According to LAK on r²SCAN geometries, a Ga atom (bonded to 4 O; 3.33 Å from the defect) at an O vacancy holding one H (charge -1; as H on metal; the missing O was bonded to 1 Ga and 2 Zn; nearest metals Ga at 1.6 Å, Zn at 2.4 Å, Zn at 2.8 Å, Zn at 3.3 Å and Ga at 3.3 Å) in underdense amorphous InGaZnO₄ of density 5.53 g/cm³ (remark: such values missed their lab check; a learned potential made the glass; metals trap two of the electrons, and in HSE06 such forms are almost never as stable as charge +1) has a ⁷¹Ga QCC (C_Q) of -12.8 MHz.
According to binary-encounter-Bethe (BEB) theory on Hartree-Fock orbitals with an ωB97M-V threshold, gaseous AlMe(iBu) (name: isobutyl(methyl)aluminium) (remark: not checked against measurements) has a kiz (Maxwellian, Te = 2 eV) of 1.1e-15 m³/s, a kiz (Maxwellian, Te = 3 eV) of 5.8e-15 m³/s, a kiz (Maxwellian, Te = 5 eV) of 2.9e-14 m³/s and a kiz (Maxwellian, Te = 10 eV) of 1.3e-13 m³/s.
According to r²SCAN+rVV10, the band of the N-H stretch of weakly hydrogen-bonded NH bonded to two Si (one mode per cell) at the reacting site after the step N-H* + Si(nPr)Cl3 → N-Si(nPr)Cl2* + HCl on β-Si3N4(0001) with 6.0 NH2 and 6.0 NH per nm² (1.5 nm² cell) (remark: the product may have lower forms) has an average bond length for the stretching mode of 1.017 Å, a Cartesian interatomic force constant along the bond of 39.6 eV/Å² and a H···N hydrogen-bond length of 2.43 Å.
At the DFT (LDA) level, rock salt GaN with Yb on 16.7% of the cation sites (stress-free, one quasi-random Ga40Yb8N48 cell) (remark: not checked against measurements) shows a unit-cell dimension a of 4.300 Å.
At the DFT (r2SCAN) level, Crᵢ in zincblende aluminum arsenide shows a Q_Bader(Cr), q = +2 of 0.84 e and a Q_Bader(Cr), q = +1 of 0.69 e.
At the DFT (r2SCAN) level, an O atom (bonded to 3 In and 1 Ga; 3.48 Å from the defect) at interstitial H (charge -1; as a hydroxyl; nearest metals Zn at 2.2 Å, In at 2.5 Å, In at 2.7 Å, Ga at 3.3 Å and Ga at 3.3 Å) in amorphous In-Ga-Zn oxide (In:Ga:Zn = 3:1:2) (remark: such values missed their lab check; a learned potential made the glass; the structure isn't a minimum in HSE06; it may ionize in a larger cell; metals trap two of the electrons, and in HSE06 such forms are almost never as stable as charge +1; includes a lasting rearrangement of the glass) shows a nuclear quadrupole coupling constant C_Q of ¹⁷O of -3.33 MHz and an asymmetry parameter of the nuclear quadrupole interaction of 0.22.
At the rev-vdW-DF2 level, the RuCl₂(CO)₃/Ru(0001) adsorption system (remark: some starts fell apart, so it may be short-lived) shows a ZPE change on adsorption of -0.06 eV, a net charge of the adsorbed species by Bader analysis of -1.12 e, a change in work function due to adsorption of one adsorbate per 1.02 nm² of 0.42 eV and a highest adsorbate normal-mode frequency (harmonic approximation) of 2015 cm^-1.
According to hybrid DFT (HSE06), Mn_Ge in tetragonal germanium dioxide (minimum-energy configuration at every charge state) (remark: the supercell may bias an open shell's anisotropy; not checked against measurements) has a dE_f/dε for biaxial strain in the (001) plane, tension positive, q = 0 of 14 meV/% and a formation energy change per unit tensile strain under [100] uniaxial stress, defect charge 0 of 4 meV/%.
At the transition-state theory on rev-vdW-DF2//r²SCAN+rVV10 level, the reaction Ru(tmm)(CO)3 → Ru(CO)3* + tmm* (Ru(tmm)(CO)3 = tricarbonyl(trimethylenemethane)ruthenium) at a full inhibitor layer of aniline (bound by aniline → C6H6N* + ½ H2; 5.4 per nm²), less one molecule per cell, on Cu (111), bare (in-plane cell area 1.48 nm², pressure of the gas 10 Pa) (remark: not checked against measurements; the top may be a constrained point on the way into the layer; with estimated vibrations) shows an Arrhenius activation energy for reaction from the adsorbed state (250 °C) of 2.94 eV, a log10 of the rate constant from the adsorbed state in s⁻¹ at 250 °C of -15.0, a log10 of the rate constant of the reverse reaction in s⁻¹ at 250 °C of 4.4 and a log10(r_fwd / s⁻¹) per site at 250 °C, reverse reaction neglected of -25.4.
According to LAK + Landauer transport, the Σ3 (112) symmetric tilt grain boundary about the [11̄0] axis in CsCl-type NiAl, with Ni substituting for Al (4.98 solutes per nm² of boundary) (remark: the same calculation in r2SCAN missed its lab check on pure metals' clean boundaries; the solute changed the boundary's structure; may not be converged) has an additional specific resistance due to the solute of 0.215 fΩ m², a specific resistance of 0.521 fΩ m², a mean electron reflectivity of 35.2 % and a G/A (Landauer) of 0.6765 ×10¹⁵ S/m².
At the r²SCAN-D4//ωB97X-D3(BJ) level, S₂F₁₀ → SF₅ + SF₅ (gas phase) (parent molecule: disulfur decafluoride) (remark: not checked against measurements) shows a bond strength (BDE, 0 K) of 1.37 eV.
At the transition-state theory on rev-vdW-DF2//r²SCAN+rVV10 (no better than guessing on published processes) level, the initial uptake of tricarbonyl(trimethylenemethane)ruthenium after the inhibitor butylphosphonic acid (100 Pa; a full layer wherever it stays) on Si(100)-(2×1) with H-Si-Si-H dimers versus OH-terminated amorphous SiO₂ (4.1 groups/nm²) (precursor supplied at 10 Pa) (remark: this method missed its lab check on sticking probabilities; first steps on ideal surfaces, not a film's selectivity; one patch of a glass that a learned potential made; the limits are for a further step that takes 1 s or no time; the reference surface relaxed to a lower form; the slab has a lower form; this approach missed its lab check on selectivity; uptake on H-terminated Si is rough; uptake on SiO2 may be too high) shows a lower limit of log₁₀[r_uptake(H-terminated Si)/r_uptake(SiO₂)] at 350 °C of 2.9 and an upper bound on log10 of the ratio of the uptake rate on H-terminated Si to that on SiO₂ at 350 °C of 4.0.
At the r²SCAN+rVV10 level, the reaction Si-CH3 + NH3 → Si-NH2 + CH4 of one molecule with one Si-CH3 bond in OSG (SiCOH) with two methyl groups per three Si atoms (modeled as Si₂₇C₁₈O₄₅H₅₄) (product state for one representative 1.83 Å Si–C bond, attacked Si initially coordinated by 3 O and 1 C, leaving C by 3 H and 1 Si at 108°, 111° and 113° to that bond) (remark: the glass is a bond-switching model) shows a distance of the molecule's nitrogen atom from the attacked silicon atom of 1.69 Å.
According to PBEsol at r²SCAN's lattice, Hᵢ–B_Be in wurtzite beryllium oxide (defect charge -2, C1 point symmetry) has a B-H bond distance at the defect site of 1.159 Å.
According to RPBE, an unsaturated Ga bond with As_2O back-bonds near the interface of Al₂O₃ on cation-terminated In₀.₅Ga₀.₅As(001) (0.5 Å into the In0.5Ga0.5As from interface 1, the upper cation-terminated (001) face of In0.5Ga0.5As against Al2O3, total charge 0, reaction: Ga• + H2O → Ga-OH + H) (remark: one path at one site in one model; the released atom ends up bonded, not free; the reactants have a lower arrangement; not checked against measurements) has a barrier for the forward reaction of 0.97 eV.
At the RPBE//r²SCAN+rVV10 level, initially clean Al(111) after adsorption of 14.5 H atoms per nm² (A = 0.83 nm² per surface cell) (remark: a rebuilt layer, which a real surface needn't reach; r2SCAN+rVV10 missed its lab check on level shifts) shows a work function of 4.27 eV and a ΔΦ relative to the unmodified surface of 0.25 eV.
At the harmonic transition-state theory on rev-vdW-DF2 level, the reaction cyclo[CH(SiH)CHCHCHCH]* → cyclo[CH(Si)CHCHCHCH]* + H* on Si-terminated TiSi(210) (axes b < c < a) (remark: this method missed its lab check on barriers) shows a log10 of the rate constant of the forward reaction in s⁻¹ at 200 °C of 7.5, a log10 of the rate constant of the forward reaction in s⁻¹ at 300 °C of 8.5, a log10 of the rate constant of the forward reaction in s⁻¹ at 400 °C of 9.2 and a log10 of the backward rate constant in site⁻¹ s⁻¹ at 300 °C and unit coverages of 10.2.
According to DFT (r2SCAN), hydrogen interstitial defect in amorphous In-Ga-Zn oxide of metal composition In:Ga:Zn = 2:3:1 (q = +1, hydroxyl, r(O–Ga) = 1.91 Å, r(O–In) = 2.16 Å, r(H···O) = 1.96 Å for the next-nearest O) (remark: a learned potential made the glass; this method's wavenumbers just missed their lab check) has a harmonic vibrational frequency of the O-H stretch of 3480 cm^-1, a r(O–H) of 0.979 Å and a Bader charge on H of 0.61 e.
At the DFT-PBEsol level, the band of the O-H stretch of weakly hydrogen-bonded OH bonded to Si (2 modes per cell) at the reacting site after the step O-H* + Si(nPr)(OMe)3 → O-Si(nPr)(OMe)2* + MeOH on alpha-cristobalite SiO₂ (101) surface carrying 4.9 × 10¹⁴ single silanols/cm² (A_cell = 1.6 nm²) (remark: not checked against measurements; the product may have lower forms; rough, from few k-points) shows an integrated IR absorption intensity per cell, summed over both in-plane polarisations of 970 km/mol.
According to PBEsol on HSE06 geometries, interstitial Ru in diamond cubic Si [Fd-3m] (charge +1, spin 1/2, about D2d symmetry, nucleus: Si with 4 Si at 2.35 Å, 5.95 Å from the atom with the most spin, mean of 4 alike) (remark: the isotropic part lacks core polarization) has an isotropic hyperfine constant a(²⁹Si) of -6.44 MHz and an axial component b of the ²⁹Si hyperfine tensor (A∥ = a + 2b) of -0.87 MHz.
At the r²SCAN+rVV10 level, a (110)-oriented TiO₂/SiO₂ superlattice in the rutile structure (2 and 2 cation planes in turn, stress-free, space group Pmma) (remark: not checked against measurements) shows a fractional contribution of oxygen to the valence band edge of 0.99, a fractional contribution of titanium to the conduction band edge of 0.92 and a fractional contribution of oxygen to the conduction band edge of 0.07.
At the LAK on r²SCAN geometries level, a Ga atom (bonded to 4 O; 2.91 Å from the defect) at interstitial H (charge +1; as a hydroxyl; nearest metals In at 2.5 Å, Zn at 2.5 Å, Zn at 2.5 Å, Ga at 2.9 Å and In at 3.2 Å) in amorphous indium gallium zinc oxide with an atomic ratio of In:Ga:Zn = 1:1:2 (remark: such values missed their lab check; a learned potential made the glass) shows a ⁷¹Ga QCC (C_Q) of -13.0 MHz.
According to DFT (LDA), polar orthorhombic HfO₂ (space group 29) with cation-site Ba at 3.12% and compensating O vacancies on 1.56% of the O sublattice (biaxially strained (-2%) (111) film, single Hf₃₁BaO₆₃ SQS, coherent polarization reversal by exchange of the polar and nonpolar spacer layers) (remark: not checked against measurements) has a switching barrier Eb of 71.2 meV per formula unit, an energy difference between the reversed and initial states at fixed dopant positions of 46.8 meV per formula unit and a Ps = ΔP/2 along the c axis of 54.9 μC/cm².
At the DLPNO-CCSD(T)/CBS//B3LYP-D4 plus ωB97M-V/SMD solvation level, Si nitride Si-N bond cleavage by OH⁻ (Si(OH)₃-NH₂ cluster, aqueous phase) (no further explicit waters, etchant at 1 mol/L, associative path) (remark: this method missed its lab check; with so few waters the separated reactants lie too high, so the etchant seems too reactive; ωB97M-V's Si-N barriers are far below those from measured etch rates) shows a largest free energy barrier at 25 °C measured from the reactants or any preceding minimum of 90.9 kJ/mol and a log10 k (Eyring, per bond, k in s⁻¹, 25 °C, 1 M etchant) of -3.1.
According to transition-state theory on rev-vdW-DF2//r²SCAN+rVV10, the reaction H2 → H* + H* (on the surface's metal atoms) on bare cubic TaN(100), distorted (in-plane cell area 1.54 nm², pressure of the gas 10 Pa) (remark: r2SCAN+rVV10 missed its lab check on barriers; a structure isn't fully relaxed; its electronic state is in doubt; the ideal slab's distortion is peculiar to this cell) has an Arrhenius activation energy for reaction from the adsorbed state (250 °C) of 0.29 eV, a log10 of the rate constant from the adsorbed state in s⁻¹ at 250 °C of 9.5, a log10 of the rate constant of the reverse reaction in s⁻¹ at 250 °C of 2.8 and a log10 of the fraction of impinging molecules that react at 250 °C of -5.2.
At the DFT (LDA) level, monoclinic (P21/c) HfO2 with La on 6.25% of the cation sites and compensating vacancies on 1.56% of the O sites (clamped to the polar phase's (001) plane at +3% biaxial strain, in its own lowest orientation, one quasi-random Hf30La2O63 cell) (remark: not checked against measurements) shows a shortest edge length of the pseudo-cubic unit cell of 5.060 Å, a second-longest pseudocubic lattice parameter of 5.153 Å and a longest pseudocubic lattice parameter of 5.368 Å.
At the ωB97M-V//PBE0-D3(BJ) level, the gas-phase reaction Re(CF3)(CO)5 → Re(CF3)(CO)4 + CO (remark: not checked against measurements) shows a bond dissociation enthalpy (BDE) at 298 K of 165.6 kJ/mol, a Gibbs energy change on reaction at 298 K and 1 bar of 123 kJ/mol, a Gibbs energy change on reaction at 500 K and 1 bar of 92 kJ/mol and a Gibbs energy change on reaction at 700 K and 1 bar of 62 kJ/mol.
At the B2GP-PLYP-D3(BJ)//ωB97X-D3(BJ) level, the gas-phase dissociation Ni(CO)3(py) → Ni(CO)2(py) + CO (py: pyridine) (remark: not checked against measurements) shows a bond strength (BDE, 0 K) of 1.54 eV.
At the r²SCAN+rVV10 level, an unsupported (100) thin film of I41/amd anatase TiO₂ with a thickness of 8 metal-atom layers (2×1 surface unit cell, area 72 Å², HF adsorbed on both sides, 7 on each) (remark: not checked against measurements) shows an in-plane surface stress τ in the direction of the 7.55 Å cell vector (positive in tension) of 0.47 N/m, a surface stress in the in-plane direction orthogonal to the 7.55 Å edge of the surface cell (positive values tensile) of 0.66 N/m and a magnitude of the surface stress fxy (x along the 7.55 Å cell edge) of 0.12 N/m.
According to hybrid DFT (HSE06), model 2 of the a-SiO₂/a-InGaZnO₄ interface with a nearby oxygen vacancy (z = 0.5 Å into a-InGaZnO₄ (z = 0 at interface 2), bonding neighbors: 2 In, 1 Si) (remark: one site in one model; a metastable level; the glass itself may hold the carrier; this method missed its lab check; includes rebonding) has a vertical defect level above the valence band edge of amorphous InGaZnO₄, charge state 0 to +1 of 0.03 eV, an ionic relaxation energy in charge state +1 after a vertical transition from charge state 0 of 1.76 eV and a ΔQ between the relaxed geometries of charge states +1 and 0 of 15.1 amu^½ Å.
At the DFT-PBEsol level, a single Au adatom on monolayer MoS2 (remark: the same calculation in r2SCAN+rVV10 missed its lab check on metal adatoms) shows an E_ads (vs. isolated atom, negative = bound) of -1.015 eV.
At the r²SCAN ΔSCF on r²SCAN+rVV10 geometries level, an N atom (bonded to O and N, and to Rh of the surface) of intact adsorbed N2O on bare (111)-oriented rhodium surface (coverage 1.01 × 10¹⁴ cm⁻²) (remark: not checked against measurements; at best metastable, as a reacted form is lower) shows a core-level N 1s binding-energy shift (relative to N bonded to N and O in gaseous N2O, after adding the adsorbate-free surface's work function) of -6.53 eV, an initial-state part of the N 1s shift (relative to N bonded to N and O in gaseous N2O, after adding the adsorbate-free surface's work function) of -0.78 eV and a final-state (screening) part of the N 1s shift (relative to N bonded to N and O in gaseous N2O, after adding the adsorbate-free surface's work function) of -5.75 eV.